First-principles data

We ran LDA on ordered W0.5Mo0.5S1.5Te0.5 (#156) (biaxially strained by +3% in the ordered crystal's own (0001) plane) and found that its calculated electronic gap between occupied and empty levels is 0.000 eV. When a neutral vacant N site (VN) in Li1 N2 P1 (#122) (supercell of 32 atoms) is calculated with HSEsol, the calculated electronic gap between occupied and empty levels is 1.362 eV, the total magnetization of the cell is 1 Bohr magnetons and the largest local spin magnetic moment μ_spin is 0.190 Bohr magnetons. When a substitutional Li atom (LiC) in a sheet of C (carbon) (with 1.39% lithium) is calculated with r²SCAN (remark: doubtful: the moment doesn't fit the electron count, so bands are partly filled on this k-mesh), the calculated electronic gap between occupied and empty levels is 0.000 eV. We ran PBEsol on Ni replacing Mn (NiMn) in As1 Bi1 Ca1 Mn1 (#119) (1 in every 10, with +3% equibiaxial strain parallel to (001) in the ordered crystal's frame) (remark: doubtful: the moment doesn't fit the electron count, so bands are partly filled on this k-mesh) and found that its calculated electronic gap between occupied and empty levels is 0.000 eV. We ran HSE06@PBE on a neutral vacant Ta site (VTa) (site 1 of 2) in ordered Na0.5Li0.5TaO3 (#146) (supercell of 40 atoms) and found that its calculated electronic gap between occupied and empty levels is 2.867 eV, its total magnetization of the cell is 1 Bohr magnetons and its largest local spin magnetic moment μ_spin is 0.214 Bohr magnetons. When a neutral Fe vacancy in NbFeSb (F-43m) (24-atom cell) is calculated with RPBE+U (remark: doubtful: the moment doesn't fit the electron count, so bands are partly filled on this k-mesh), the calculated electronic gap between occupied and empty levels is 0.000 eV. When a neutral Hg-on-S antisite defect (HgS) in Hg3 S1 Te2 (#156) (supercell of 24 atoms) is calculated with HSE06, the calculated electronic gap between occupied and empty levels is 0.114 eV. We ran PBE+D3(BJ) on Se replacing S (SeS) (next to 3 Cd and 1 Hg) in Cd2 Hg4 S3 Te3 (#156) (1/9 substitution) and found that its calculated electronic gap between occupied and empty levels is 0.000 eV. When Br substituting for Se (site 1 of 3) in Mg6S2Se3Te (P3m1) (1 in 12) is calculated with r2SCAN0, the calculated electronic gap between occupied and empty levels is 0.000 eV. We ran r²SCAN on Si substituting for Sb (next to 1 Al and 3 In) in In2Al3Sb2As3 (Cm) (1 in 6) (remark: doubtful: the moment doesn't fit the electron count, so bands are partly filled on this k-mesh) and found that its calculated electronic gap between occupied and empty levels is 0.000 eV. When a neutral Pb-on-S antisite in SnPbSSe (R3m) (28-atom cell) is calculated with optB88-vdW, the calculated electronic gap between occupied and empty levels is 0.000 eV. We ran PBEsol on C replacing N (CN) (next to 2 Ge and 2 Hf) in Ge3 Hf3 N8 (#44) (1/16 substitution) and found that its calculated electronic gap between occupied and empty levels is 0.182 eV.